Calculated properties

Calculations on Co3 Cu1 Mg1 Y1 (R3m) with PBEsol yield a density of states within about 0.4 eV of the Fermi energy of 0.860 states/eV per atom, a near-E$_F$ spin polarization of -46.74 %, a largest atomic spin magnetic moment of 1.174 μB and an E$_{mix}$ (ref. MgYCu$_4$ and MgYCo$_4$, both F$\bar{4}$3m) of 15.73 meV atom⁻¹.
Calculations on $\mathrm{W_{Ti}}$ in Se4 Ti3 (P6$_3$/m) (site fraction 1/12) with GFN1-xTB (tight binding) yield a density of states within about 0.4 eV of the Fermi energy of 2.525 states/eV per atom.
Calculations on Ag2 Ba4 O1 (P2$_1$/m) with PBEsol yield a density of states within about 0.4 eV of the Fermi energy of 0.711 states/eV per atom.
Calculations on Sc6P2As3Sb (C2/m) with MS-B86bl yield a density of states within about 0.4 eV of the Fermi energy of 0.145 states/eV per atom.